Calculated properties

compound & space group & case & method & result \\
\hline
C4HfPV4 & I4/mmm, #139 & - & LDA & density of states within about 0.2 eV of the Fermi energy 0.695 states/eV per atom \\
CdS2Sn & P-3m1, #164 & at the lattice parameters of SnHgS2 & WC & density of states within about 0.2 eV of the Fermi energy 0.197 states/eV per atom; average Fermi velocity 4.249 10⁵ m/s \\